First-principles data

ωB97M-V/C-PCM//B3LYP-D4 predicts that the aqueous cleavage of the Ge-F bond of [GeF4-F]⁻ by OH⁻ (3 further explicit waters, etchant at 1 mol/L, associative path) (remark: this method missed its lab check; the change with temperature is unreliable; continuum solvation is poor at so high a charge) has a log10 of the Eyring rate per bond in s⁻¹ (80 °C, 1 mol/L of etchant) of 3.2.